First-principles data

Formula  Symmetry  System  Method  Remark  Result
Hg3(BH4)2Te2  P1  -  HSE  -  calculated minimum direct energy gap 3.30 eV
OsMgSr2O6  I4/m  -  HSE  -  calculated minimum direct energy gap 0.92 eV; mass per unit volume 6.62 g/cm³; energy above the convex hull of competing phases -50 meV atom⁻¹
calcium scandium silicate garnet  -  -  HSE  -  calculated minimum direct energy gap 6.04 eV
UGd$_{2}$O$_{6}$  Immm, no. 71  -  HSE  -  calculated minimum direct energy gap 3.12 eV
BiSiSe$_{3}$  R$\bar{3}$, no. 148  -  HSE  -  calculated minimum direct energy gap 1.30 eV
RhMg$_{3}$O$_{6}$  Ia$\bar{3}$, no. 206  -  HSE  -  calculated minimum direct energy gap 1.31 eV
ordered Ta$_{0.5}$Nb$_{0.5}$O$_{2}$  Pc, no. 7  -  HSE  -  calculated minimum direct energy gap 1.49 eV
Li5Fe3(PO4)4  P21/c  -  r2SCAN+U  -  calculated minimum direct energy gap 0.45 eV
ZnKC$_{13}$NF$_{4}$  P1, no. 1  ISPIN = 1  r2SCAN+rVV10  -  calculated minimum direct energy gap 0.36 eV
NiCs$_{3}$O$_{2}$  P4$_{2}$/mnm, no. 136  -  HSE  -  calculated minimum direct energy gap 2.47 eV
OsBiO$_{4}$  P2$_{1}$/c, no. 14  -  HSE  -  calculated minimum direct energy gap 2.00 eV; mass per unit volume 9.80 g/cm³; energy above the convex hull of competing phases 14 meV atom⁻¹
CrNiF$_{6}$  R$\bar{3}$, no. 148  -  HSE  -  calculated minimum direct energy gap 2.36 eV
CsTaS4  P21  -  HSE  -  calculated minimum direct energy gap 1.77 eV; mass per unit volume 4.23 g/cm³; energy above the convex hull of competing phases 30 meV atom⁻¹
Ti$_{2}$SiO$_{6}$  Pnma, no. 62  -  r2SCAN+rVV10  -  calculated minimum direct energy gap 3.34 eV
Al2CuSbO6  R3  -  r2SCAN+rVV10  -  calculated minimum direct energy gap 0.42 eV
orthorhombic potassium cyanide  Pmmn, no. 59  -  HSE  -  calculated minimum direct energy gap 7.14 eV
RhInSrO$_{4}$  Pnma, no. 62  -  r²SCAN  -  calculated minimum direct energy gap 1.60 eV
NbAgSrO$_{4}$  Cccm, no. 66  -  HSE  -  calculated minimum direct energy gap 2.47 eV; mass per unit volume 5.49 g/cm³
Mn$_{2}$Sm$_{2}$BaSb$_{4}$  I$\bar{4}$2d, no. 122  -  HSE  4f levels left out  calculated minimum direct energy gap 0.52 eV
AlAuScLi  F$\bar{4}$3m, no. 216  -  r²SCAN  -  calculated minimum direct energy gap 1.27 eV
BiZn2Mn2GaTe4  Imm2  -  HSE  -  calculated minimum direct energy gap 1.56 eV
MoSc$_{3}$N$_{5}$  R$\bar{3}$m, no. 166  -  r²SCAN  -  calculated minimum direct energy gap 0.61 eV
HgSiS2F6  P-1  -  HSEsol  -  calculated minimum direct energy gap 2.05 eV; calculated SOC-corrected band gap 1.88 eV; mass per unit volume 4.51 g/cm³; energy above the convex hull of competing phases 144 meV atom⁻¹
Ga$_{2}$CoO$_{5}$  R$\bar{3}$m, no. 166  -  r2SCAN+U  -  calculated minimum direct energy gap 1.47 eV
Ru$_{2}$BaO$_{6}$  P$\bar{3}$1m, no. 162  -  HSE  -  calculated minimum direct energy gap 2.30 eV; mass per unit volume 5.42 g/cm³; energy above the convex hull of competing phases -47 meV atom⁻¹
In2RuO6  P212121  -  HSE  -  calculated minimum direct energy gap 1.63 eV; mass per unit volume 6.45 g/cm³
Ca$_{9}$C$_{2}$Sb$_{2}$Te  P$\bar{3}$m1, no. 164  -  r²SCAN  -  calculated minimum direct energy gap 0.56 eV
TaTiN$_{3}$  C2/m, no. 12  -  r²SCAN  -  calculated minimum direct energy gap 1.78 eV
brannerite-type Ti$_{2}$UO$_{6}$  -  -  r2SCAN+U  -  calculated minimum direct energy gap 1.44 eV
SnSb2Se3S  Pmc21  -  r2SCAN+rVV10  -  calculated minimum direct energy gap 0.89 eV
CaRuO4  I41/amd  -  HSE  -  calculated minimum direct energy gap 2.52 eV
RuCrBa$_{2}$O$_{6}$  Fm$\bar{3}$m, no. 225  -  r²SCAN  -  calculated minimum direct energy gap 1.02 eV